DFT results

3R-InSe, at 1.5 GPa; PBE+D3(BJ); cell length a: 3.991 Å; c: 24.32 Å; density: 5.756 g/cm^3; average nearest-neighbor distance: 2.644 Å; min. In–1NN distance: 2.643 Å; distance from indium to the furthest atom in its first coordination sphere: 2.767 Å [experiment: InSe (rhombohedral, R3m) at ambient pressure: density 5.53 g/cm³; InSe (γ-3R, R3m) at ambient pressure: a = 4, c = 24.946 Å (single crystal)]